GGA-PBEsol predicts that CuGaO2 [R3m] (+1.5% uniaxial strain along [11-20]) has an avg. transverse strain εT of -0.677 %.
GGA-PBE gives hexagonal Co5Pd3 [No. 187] (uniaxially strained by -0.5% along [0001]) an avg. transverse strain εT of 0.138 %.
GGA-PBEsol predicts that In5GaP6 [P3m1] (+0.75% uniaxial strain along [0001]) has an avg. transverse strain εT of -0.175 %.
PBE+D3(BJ) gives rhombohedral Bi2Te2Se [No. 160] (uniaxially strained by -0.8% along [1-100]) an avg. transverse strain εT of 0.268 %.
GGA-PBEsol predicts that rhombohedral InGa3O6 [No. 146] (uniaxially strained by +1.5% along [0001]) has an avg. transverse strain εT of -0.347 %.
rev-vdW-DF2 gives trigonal Mo4SeTe7 [No. 156] (uniaxially strained by +0.5% along [1-100]) an avg. transverse strain εT of -0.113 %.
GGA-PBEsol gives rhombohedral BiRuO3 [No. 161] (uniaxially strained by -3% along [0001]) an avg. transverse strain εT of 0.751 %.
GGA-PBEsol predicts that A-type scandia (uniaxially strained by +2.4% along [11-20]) has an avg. transverse strain εT of -0.993 %.
GGA-PBEsol predicts that tetragonal LaOF [P4/nmm] (-3.6% uniaxial strain along [110]) has an avg. transverse strain εT of 0.935 %.
r²SCAN gives ZrSnGeSi3N8 [R3m] (+2.4% uniaxial strain along [0001]) an avg. transverse strain εT of -0.430 %.
GGA-PBE predicts that tetragonal LaNi2P2 [No. 139] (uniaxially strained by +2% along [110]) has an avg. transverse strain εT of -0.647 %.
LDA predicts that hexagonal NbW2CN2 [No. 187] (uniaxially strained by -1.2% along [0001]) has an avg. transverse strain εT of 0.285 %.
GGA-PBE predicts that Na2CaOF2 [P4/mmm] (+1% uniaxial strain along [001]) has an avg. transverse strain εT of -0.263 %.
GGA-PBEsol gives tetragonal MgLa6Al [No. 123] (uniaxially strained by +1% along [001]) an avg. transverse strain εT of -0.307 %.
GGA-PBEsol predicts that MnFeCo3Ni3 [P4mm] (+2% uniaxial strain along [110]) has an avg. transverse strain εT of -0.509 %.
GGA-PBE predicts that alpha-cristobalite SiO2 [P41212] (-1% uniaxial strain along [001]) has an avg. transverse strain εT of -0.067 %.